{"formula": "P6/mmm SrAg5(10-10) on I-4 ZnGa2Se4(100)", "xc": "r2SCAN+rVV10", "shortest distance across [Å]": 2.60, "interface dipole [eV]": -2.17}
{"formula": "ZnSe(110)/Sb₂AsS₂(201̄) junction", "xc": "r2SCAN+rVV10 with HSE06 band edges", "valence offset (film less substrate) [eV]": -1.83, "conduction offset (film less substrate) [eV]": -0.0958}
{"formula": "Rb₂Se₃(010)/Ge(100) junction, coincidence cell 2", "xc": "r2SCAN+rVV10 with HSE06 band edges", "valence offset (film less substrate) [eV]": -1.58, "conduction offset (film less substrate) [eV]": -0.710}
{"formula": "InGaAs₂(001) [zincblende (100)] with an AgGaS₂(101) overlayer", "xc": "r2SCAN+rVV10", "work of separation [J/m²]": 0.785, "shortest distance across [Å]": 2.47, "interface dipole [eV]": 0.434}